Calculated properties

Formula; Space group; Method; Lowest q = 0 optical phonon frequency ν_opt (minus sign if imaginary) [1/cm]
indium(III) arsenide (InAs); Pa-3, no. 205; WC; 42.44